Nb2GeSiSb2 in P-4m2 by r²SCAN → partial DOS of Nb 4d states at EF per eV and Nb atom 0.38, partial DOS of Ge 4s states at EF per eV and Ge atom 0.005, partial DOS of Ge 4p states at EF per eV and Ge atom 0.039, partial DOS of Si 3p states at EF per eV and Si atom 0.042, partial DOS of Sb 5s states at EF per eV and Sb atom 0.007, partial DOS of Sb 5p states at EF per eV and Sb atom 0.071
Sr2Au3Sn4Ge in P-4m2 by r²SCAN → partial DOS of Sr 4d states at EF per eV and Sr atom 0.25, partial DOS of Au 5d states at EF per eV and Au atom 0.091, partial DOS of Sn 5s states at EF per eV and Sn atom 0.053, partial DOS of Sn 5p states at EF per eV and Sn atom 0.40, partial DOS of Ge 4s states at EF per eV and Ge atom 0.033, partial DOS of Ge 4p states at EF per eV and Ge atom 0.21
Ir2FeHf3 in Cmmm by r²SCAN → partial DOS of Hf 5d states at EF per eV and Hf atom 0.44, partial DOS of Fe 3d states at EF per eV and Fe atom 0.40, partial DOS of Ir 5d states at EF per eV and Ir atom 0.56
Au3MoHf4 in P4/mmm by r²SCAN → partial DOS of Hf 5d states at EF per eV and Hf atom 0.95, partial DOS of Mo 4d states at EF per eV and Mo atom 0.90, partial DOS of Au 5d states at EF per eV and Au atom 0.15